Computed values

Within DFT (r2SCAN), a neutral Ge vacancy (next to 2 Ge and 2 Sn) in SnGe (Cm) (36-atom cell) is found to have an average outward relaxation of the first-neighbor shell around the defect of -0.504 angstrom and a maximum displacement of a host atom from its unrelaxed position of 2.112 angstrom. The neutral point defect V_Pr in Sr₂PrSbO₆ (P2₁/c) (40-atom supercell) was studied in DFT (PBEsol), where its average outward relaxation of the first-neighbor shell around the defect equals 0.075 angstrom and its maximum displacement of a host atom from its unrelaxed position equals 0.469 angstrom. The neutral point defect V_Ge (next to 4 Ge) in Ge₂C (P2₁) (24-atom supercell) was studied in DFT (r2SCAN), where its average outward relaxation of the first-neighbor shell around the defect equals -0.242 angstrom and its maximum displacement of a host atom from its unrelaxed position equals 0.362 angstrom. Within DFT (r2SCAN), the neutral point defect Vac_C (site 2 of 3) in Zr₄V₂C₃N₃ (P3m1) (36-atom supercell) (remark: doubtful) is found to have an average outward relaxation of the first-neighbor shell around the defect of 0.088 angstrom and a maximum displacement of a host atom from its unrelaxed position of 0.103 angstrom.